Ca3PdCu (P21/m), (010) surface, 4.2 Å film / HSE12s+SOC / calculated energy gap: 0.0 eV
Cd2Si2AsP3 (C2, no. 5) / evGW@r2SCAN / calculated energy gap: 1.8 eV
NaNiO2 (sodium nickel dioxide) (Pmmn, no. 59), (010) slab, 11.3 Å thick / r²SCAN / calculated energy gap: 0.0 eV
Sc6Ge2PTe3 (010) surface (C2/m, no. 12), 17.7 Å thick / HSE06 / calculated energy gap: 0.0 eV
Ag5Al3, thin film exposing the (100) face, ~9 Å slab cut parallel to {103} of the tetragonal parent structure, with Cu occupying the outermost Ag sites / LDA / calculated energy gap: 0.0 eV
Li2BaCaP2 (P-3m1), (11-20) surface, 4.4 Å film / PBEsol / calculated energy gap: 0.7 eV
InRhF6 (C2/m) / HSE06+D3 / calculated energy gap: 4.0 eV
SrNi2F6 (C2/m) / BLYP / calculated energy gap: 1.7 eV